crystal	space group	observed	theory	remark	magnetic moment [Bohr magnetons per atom]
ordered EuTe₀.₅S₀.₅	R-3m	-	PBE	-	3.50
KPSr	P6₃/mmc	-	LAK	-	0.00
CoFeGaO4	P4122	CoFeGaO4 (spinel, Fd-3m): saturation moment per atom 0.439 μB (quenched)	r²SCAN+U	the magnetic order is undecided	1.14
Be₄O₅Sr	P1	-	r²SCANh	-	0.00
CoGeMo	F-43m	-	r2SCAN	-	0.33
LiO₄SiY	Pnma	-	r2SCAN	-	0.00
FeCo2RhIr4	I4/mmm	-	r2SCAN	-	0.00
BaCaDy₂SSe₄	Cmc2₁	-	PBE	4f moments left out	0.00
Al₂CoLa₂O₇	P-42₁m	-	r²SCAN+U	-	0.00
mercuric fluoride	P6₃/mmc	-	r2SCAN	-	0.00
Sr2LaOsO6	P21	-	r2SCAN	-	0.00
cesium strontium fluoride	Pnma	-	r²SCAN+rVV10	-	0.00
InPt₂Sc	P6₃/mmc	-	r2SCAN	-	0.00
Cs₃IPt	R-3	-	PBE	-	0.00
ordered GaAs₀.₂₅P₀.₇₅	I-42m	-	r2SCAN	-	0.00
Cs₂O₇Sm₄	R32	-	r2SCAN	4f moments left out	0.00
Be₂F₇Sc	Immm	-	r2SCAN	-	0.00
MnCl3	C2/c	-	r²SCAN+U	-	1.00
R-niobium pentoxide	-	-	r²SCAN+rVV10	-	0.00
Na2Pb4V2O9	C2	-	r²SCAN+U	the magnetic order is undecided	0.12
CuGaMnS₃	Cm	-	r2SCAN	-	0.00
YRhGe2	Immm	-	r2SCAN	-	0.00
Ga₄NiPt₂	P4/mmm	-	r2SCAN	-	0.00
Li6MnFe8O16	P1	-	r2SCAN	-	0.16